{"formula": "wurtzite GaN containing 33.3 at.% gadolinium relative to total cations", "case": "(0001) film, -3% biaxial strain, Ga32Gd16N48 SQS cell, homogeneous polarization switching via the h-BN-like structure", "xc": "PBEsol", "spontaneous polarization (half the charge switched along c) [μC/cm²]": 122.2}